Simulation summary

At the r2SCAN+rVV10 level, Ga₂NiTe₄ [P1] (300 K) shows a phonon thermal conductivity along the a axis of 2.4 W/(m K), a lattice thermal conductivity along [010] of 2.5 W/(m K) and a lattice part of the thermal conductivity along c of 3.0 W/(m K).
According to r2SCAN+rVV10, PdGeSe₃ [C2/m] (600 K) has a phonon thermal conductivity along the a axis of 0.54 W/(m K), a lattice thermal conductivity along [010] of 8.7 W/(m K) and a lattice part of the thermal conductivity along c of 0.54 W/(m K).
According to r2SCAN+U+rVV10, Mo₂Cs₃Br₉ [P6₃/mmc] (300 K) has a phonon thermal conductivity along the a axis of 0.41 W/(m K), a lattice thermal conductivity along [010] of 0.41 W/(m K) and a lattice part of the thermal conductivity along c of 0.43 W/(m K).
At the r2SCAN meta-GGA level, Bi₂Ir₂NbSc [Pmn2₁] (600 K) shows a κ_L of 4.1 W/(m K), a lattice thermal conductivity κ_l in the absence of isotopic disorder of 4.1 W/(m K), a polycrystalline lattice thermal conductivity (100 nm grain size) of 2.8 W/(m K), a lattice thermal diffusivity (D_lat) of 2.2 mm²/s, a ρc_v of 1.90 MJ/(m³ K) and a heat-capacity-weighted mean anharmonic linewidth relative to frequency (%) of 1.2.